Calculated properties

Task: estimate the PBE result for MnTe (11-20) (space group P6$_3$/mmc, no. 194) (4.2 Å thick) (remark: not the ground state).
Answer: surface energy 0.20 J m⁻²

Q: What does PBEsol give for TiTaC$_2$ (11-20) (space group R-3m, no. 166) (9.3 Å thick)?
A: The surface energy is 3.91 J m⁻².

Task: estimate the PBE result for the (100) surface of HfO2 (space group P42/nmc) (8.9 Å film) (remark: doubtful: it includes the strain energy of another functional's geometry).
Answer: surface energy 1.40 J m⁻²

Task: estimate the r2SCAN result for LiAg$_2$ (001) (space group P2/m, no. 10) (6.7 Å thick).
Answer: surface energy 0.84 J m⁻²

Q: What does LDA give for Rb$_2$SnF$_6$ (10-10) (space group P-3m1, no. 164) (16.1 Å thick) (remark: doubtful: it includes the strain energy of another functional's geometry)?
A: The surface energy is 0.27 J m⁻².

Q: What does PBE+D4 give for the (100) surface of CsSrBr3 (space group Pnma) (4.2 Å film) (remark: doubtful: it includes the strain energy of another functional's geometry)?
A: The surface energy is 0.28 J m⁻².

Q: What does PBEsol give for ordered Hf$_{0.5}$Ti$_{0.5}$Si$_2$ (110) (space group F222, no. 22) (6.3 Å thick)?
A: The surface energy is 2.35 J m⁻².

Q: What does PBE+D4 give for α-CuInSe$_2$ (110) (8.3 Å thick) (remark: doubtful: it includes the strain energy of another functional's geometry)?
A: The surface energy is 0.54 J m⁻².